Calculated properties

When gaseous Fe(acac)2 (name: bis(acetylacetonato)iron) is calculated with G0W0@ωB97X-D3(BJ)//ωB97X-D3(BJ) (remark: not checked against measurements), the binding energy of the occupied level numbered 1 from the HOMO, degenerate sets counted once is 7.1 eV, the binding energy of the occupied level numbered 2 from the HOMO, degenerate sets counted once is 8.4 eV, the binding energy of the occupied level numbered 3 from the HOMO, degenerate sets counted once is 8.6 eV, the binding energy of the occupied level numbered 4 from the HOMO, degenerate sets counted once is 9.2 eV, the binding energy of the occupied level numbered 5 from the HOMO, degenerate sets counted once is 9.9 eV and the binding energy of the occupied level numbered 6 from the HOMO, degenerate sets counted once is 9.9 eV.

We ran a mean-field microkinetic model on optB88-vdW//rev-vdW-DF2 (worse than guessing on published processes) on thermal ALD HfSi (substrate: HfSi(210) with b < c < a, termination: Si, pulse order: HfBr4, SiH3N(CH3)2) (doses: 10 Pa for 2 s then 100 Pa for 10 s, with 5 s purges) (remark: this model missed its lab check; saturation is unsure, as dense layers rebuild the surface; no growth of HfSi, with solid Si3N4 favoured; that may be false, as this functional puts deposition too far uphill) and found that its net Hf atom uptake per ALD cycle at 100 °C is 0.00 atoms/nm² and its net Si atom uptake per ALD cycle at 100 °C is 0.00 atoms/nm².

When a complex of chlorine incorporated on the carbon sublattice and titanium incorporated on the silicon sublattice in 4H-carborundum in #186 (4H polytype, charge -1, spin 1, on the quasi-cubic site of C and the quasi-cubic site of Si, about Cs symmetry, nucleus: Si with 4 C at 1.82 to 1.94 Å, 2.69 Å from the atom with the most spin, mean of 2 alike) is calculated with HSE06 (remark: the isotropic part lacks core polarization), the ²⁹Si isotropic hyperfine coupling constant is -8.27 MHz and the ²⁹Si anisotropic hyperfine parameter b (with A∥ = a + 2b) is -0.42 MHz.

We ran r²SCAN+rVV10 on the reaction In-O + NH3 → In-NH2 + H-O of one molecule with one In-O bond in amorphous In2O3 (at one 2.15 Å bond picked as typical, with the attacked In bonded to 5 O, and the leaving O to 4 In at angles of 99°, 102° and 107° to the bond) (remark: not checked against measurements; a learned potential made the glass; other bonds change too; the search is unsure in glasses with a metal) and found that its insertion energy of the intact molecule from the gas phase to a site beside the bond in the empty glass is 2.39 eV.

We ran transition-state theory on HSE06-D3(BJ)//r²SCAN+rVV10 on the reaction AsH2* → AsH* + H* (decomposition of an adsorbed fragment; the group's H moves to a surface P atom that is three or more bonds from its site) at two bonded surface atoms (In-AsH2 and P-H) on otherwise adsorbate-free InP(110) surface (surface cell area 1.47 nm²) (remark: r2SCAN+rVV10 missed its lab check on barriers) and found that its log10(k/s⁻¹) at 400 °C is 3.2, its log10(k/s⁻¹) at 550 °C is 4.8 and its log10(k/s⁻¹) at 700 °C is 5.9.

We ran HSE06 on Mn on Ga's site next to S on N's site in wurtzite GaN in P63mc (charge +1, spin 2, about Cs symmetry, nucleus: Ga with 4 N at 1.92 to 1.97 Å, 2.87 Å from the atom with the most spin, mean of 2 alike) (remark: the isotropic part lacks core polarization) and found that its isotropic hyperfine parameter a(⁶⁹Ga) is 12.1 MHz and its dipolar hyperfine coupling T(⁶⁹Ga) (A∥ = A_iso + 2T) is 1.03 MHz.

When the splitting of surface-bound SiH2I2 into adsorbed SiHI2 and one hydrogen adatom on the silicon-terminated (111) face of CoSi2 precovered with 5.4 cobalt atoms per square nanometer (1.12 nm² surface supercell) is calculated with harmonic transition-state theory on optB88-vdW//rev-vdW-DF2 (remark: the same calculation in rev-vdW-DF2 missed its lab check on clean surfaces' barriers; no saddle was found on the path), the log10(k_rev/s⁻¹) at 300 °C, per site at unit coverages is 8.9 and the log₁₀ of the surface reaction probability per collision from the gas phase at 300 °C is 0.0.

When an F atom (bonded to Pt of the surface) of the adsorbed product of the step MoF6 → MoF5* + F* on bare Pt(111) (coverage 0.94 per nm²) is calculated with r²SCAN ΔSCF on r²SCAN+rVV10 geometries (remark: not checked against measurements; the program warned about the relaxation's electronic state; the product may have lower forms), the F 1s BE shift (after adding the work function of the surface without adsorbates, reference: F attached to Mo in MoF6 vapor) is -6.05 eV, the F 1s BE shift, initial-state part (adsorbate-free surface WF added, reference: F bonded to Mo in gas-phase MoF6) is -2.83 eV and the F 1s BE shift due to final-state effects, referenced to F bound to Mo in MoF6 vapor (WF of the adsorbate-free surface added to the BE) is -3.22 eV.

When O-doped 2H-MoTe2 (P63/mmc) with 1% of Te sites substituted (2.6×10²⁰ cm⁻³) (layered bulk, neutral dopants in a periodic supercell, undoped r2SCAN+rVV10 lattice parameters, without SOC) is calculated with LAK on r²SCAN+rVV10 geometries (remark: the same calculation in HSE06 missed its lab check), the calculated bandgap shift upon doping, measured between the host-like band edges is -0.015 eV.

We ran r²SCAN on one impact of a neutral 15 eV Ar atom on bare amorphous InGaZnO4 (incident along the normal, aimed at a point 0.1 Å from the highest In atom, on a line that passes 1.69 Å from O at the top and 0.10 Å from In 1.2 Å below the top, slab at 0 K) (remark: not checked against measurements; one trajectory, not a mean; a learned potential made the glass) and found that its net impact-induced energy change after slab relaxation, counting departed species at rest and taking the unimpacted slab plus free projectile as zero is 0.81 eV.

We ran DD-PBE0 on HSE06 geometries on yttrium incorporated on the zirconium sublattice in monoclinic zirconium(IV) oxide in #14 (charge +1, spin 1, about C1 symmetry, nucleus: Zr with 7 O at 2.09 to 2.17 Å, 2.17 Å from the atom with the most spin) (remark: a lower, rearranged state exists; the isotropic part lacks core polarization) and found that its b(⁹¹Zr) (axial hf coupling, A∥ = a + 2b) is 0.20 MHz.

We ran r²SCAN ΔSCF on HSE06 geometries on an added O atom (bonded to 2 Zn at 1.93 to 2.05 Å and 2 In at 2.13 to 2.23 Å; 6.2 Å into the amorphous InGaZnO4 from the interface) at interstitial O (charge 0; 6.2 Å into the amorphous InGaZnO4 from the interface) in a stack of a-SiO2/a-InGaZnO4 stack (remark: atoms' shifts narrowly missed their lab check; one small model of the interface; includes a wider rearrangement of the stack; atoms move off their sites) and found that its O 1s BE shift (reference: mean peak position inside the amorphous InGaZnO4, defect absent) is -0.47 eV.